DFT results

[PBE] IrPtSi₂ (P2₁/m), -3.6% isotropic strain within the (001) plane: density of states within about 0.2 eV of the Fermi level = 0.134 states/eV per atom, energy relative to the unstrained cell = 47.28 meV/atom, mean in-plane stress, positive in tension = -14.74 GPa
[LDA (VWN)] PtPd5Si3 (Amm2), +2.25% uniaxial strain along [001]: density of states within about 0.2 eV of the Fermi level = 0.204 states/eV per atom
[PBE] SnTe (Cmcm) (remark: doubtful): density of states within about 0.2 eV of the Fermi level = 0.029 states/eV per atom
[r2SCAN] PdHf₂ (Fm3̄m): density of states within about 0.2 eV of the Fermi level = 1.343 states/eV per atom, mean Fermi velocity = 2.927 10⁵ m/s
[LDA] ZrSnS₄ (P4̄m2), under 2 GPa (remark: doubtful): density of states within about 0.2 eV of the Fermi level = 0.124 states/eV per atom
[revTPSS] Pb4GeSn3 (P2): density of states within about 0.2 eV of the Fermi level = 0.190 states/eV per atom
[TPSS] Fe₂MnPt₃Ni₂ (Pmmm) (remark: not the ground state): density of states within about 0.2 eV of the Fermi level = 0.759 states/eV per atom, spin polarisation near the Fermi level = -39.80 %, largest spin moment on one atom = 3.327 μB
[optB88-vdW] CaCuP (P6₃/mmc): density of states within about 0.2 eV of the Fermi level = 0.143 states/eV per atom
[PBEsol] In₂Fe₂CSe (P4mm): density of states within about 0.2 eV of the Fermi level = 0.522 states/eV per atom
[PBEsol+SOC] Si₂CGe (P4̄m2): density of states within about 0.2 eV of the Fermi level = 0.131 states/eV per atom
[PBE+D3(BJ)] ZrMoPI (Pmm2): density of states within about 0.2 eV of the Fermi level = 0.536 states/eV per atom, mean Fermi velocity = 3.015 10⁵ m/s
[PBE] Sn2GeSi (Pmm2) (remark: doubtful): density of states within about 0.2 eV of the Fermi level = 0.053 states/eV per atom